First-principles data

cassiterite (SnO2), complex of a substitutional In impurity at the Sn site and a substitutional N impurity at the O site, charge +3, spin 1/2, about C1 symmetry, nucleus: O with 1 N at 1.36 Å and 2 Sn at 2.24 Å, 1.36 Å from the atom with the most spin | DD-PBE0 on HSE06 geometries | ¹⁷O A_iso -8.12 MHz | ¹⁷O anisotropic hfi parameter (A∥ − a)/2 -16.3 MHz | e²qQ/h for ¹⁷O -12.4 MHz | atomic spin population (Voronoi partitioning) 0.088 electrons
gaseous NbF5(NCMe), name: (acetonitrile)pentafluoroniobium | PBE0-D3(BJ)//ωB97X-D3(BJ) (remark: not checked against measurements) | ionisation energy (vertical) 12.83 eV | adiabatic ionization energy (AIE) including structural rearrangement of the cation 11.44 eV | vertical electron affinity 0.58 eV | VDE (fragmented anion, loosely held together) 3.07 eV
MoOF4(g) + (CH3)2NNH2(g) → MoO(CH3N(CH3)NH)F3(g) + HF(g) | PW6B95-D3(BJ)//ωB97X-D3(BJ) (remark: the same calculation in ωB97M-V missed its lab check on transition metals' reaction enthalpies) | H(products) − H(reactants) at 298 K -35.1 kJ mol⁻¹
gas-phase reaction Hf(MeCp)2(CH3)2 + SiF(OH)(OSiH3)2 → Hf(OSiF(OSiH3)2)(MeCp)(CH3)2 + MeCpH, second reactant: a molecular model of a silanol beside a fluoride; surface modeled: silica; MeCpH: 1-methylcyclopentadiene | transition-state theory with Eckart tunneling on ωB97M-V//ωB97X-D3(BJ) (remark: not checked against measurements; part of the path wasn't followed, so the barrier may be higher) | common logarithm of the limiting high-pressure reaction probability per collision at 100 °C -14.9 | common logarithm of the limiting high-pressure reaction probability per collision at 200 °C -13.6 | common logarithm of the limiting high-pressure reaction probability per collision at 300 °C -12.7 | common logarithm of the limiting high-pressure reaction probability per collision at 400 °C -12.0